DFT results

[Tersoff (force field)] SiGe (Ama2), -1.6% uniaxial strain along [100]: strain energy Es = 2.459 meV per atom, uniaxial tensile stress (negative in compression) = -2.285 GPa
[GFN1-xTB (tight binding)] ZrSi2N4 (R3m), +2.4% biaxial strain in the (0001) plane (remark: doubtful: it relaxed to a cell whose proportions differ from the given one's by over 8%): strain energy Es = 10.33 meV per atom, ⟨σ∥⟩ (tension positive) = 6.609 GPa
[r2SCAN meta-GGA] AlGa2YN4 (R3m): mass density = 6.222 g/cm³, avg. NN distance rNN = 2.149 angstrom, a-axis length = 3.096 angstrom, lattice parameter c = 30.03 angstrom, avg. NN distance at the Ga site (6 neighbors) = 2.154 angstrom
[PBEsol+D3] B1 zinc monoxide, +2% uniaxial strain along [110]: theoretical bandgap = 1.15 eV; vs observed: unstrained ZnO (P63mc): band gap 3.4 eV (298 K)
[DFT (PBEsol)] AlGa2InS6 (R3): mass density = 4.219 g/cm³, avg. NN distance rNN = 2.403 angstrom, a-axis length = 6.215 angstrom, lattice parameter c = 16.72 angstrom, avg. NN distance at the S site (4 neighbors) = 2.488 angstrom
[SCAN] La2IrIn8 (P4/mmm), +3.6% biaxial strain in the (001) plane: electronic density of states near the Fermi level (within about 0.4 eV) = 0.406 states/eV per atom, strain energy Es = 21.73 meV per atom, ⟨σ∥⟩ (tension positive) = 3.737 GPa
[DFT (PBEsol)] rock-salt zirconium(III) nitride (Fm-3m), +2.25% uniaxial strain along [001]: electronic density of states near the Fermi level (within about 0.2 eV) = 0.335 states/eV per atom, mean magnitude of the group velocity on the Fermi surface = 10.02 10⁵ m/s, strain energy Es = 9.136 meV per atom, uniaxial tensile stress (negative in compression) = 10.75 GPa
[LDA+U] Ni5Gd (P6/mmm), +3% uniaxial strain along [11-20], other dimensions held: electronic density of states near the Fermi level (within about 0.2 eV) = 1.160 states/eV per atom, spin polarization near the Fermi level = 19.12 %, largest local spin magnetic moment μ_spin = 6.939 Bohr magnetons
[DFT-LDA] γ-magnesium orthogermanate, +1% biaxial strain in the (110) plane (remark: doubtful): directional harmonic mean hole mass ⟨1/mh*⟩⁻¹ = 0.955 m₀
[DFT (PBE)] Zr3CN (R-3) (remark: doubtful: it includes the strain energy of another functional's geometry): formation energy from the elements = -1.08 eV per atom
[PBE+U] Na4Cu2CrO6 (Cm): theoretical E_CBM − E_VBM over the mesh k-points only (may exceed the true Eg, taken as 0 if below 0.1 eV) = 0.00 eV
[DFT-LDA] Pd4GeSi3 (R3): electronic density of states near the Fermi level (within about 0.2 eV) = 0.301 states/eV per atom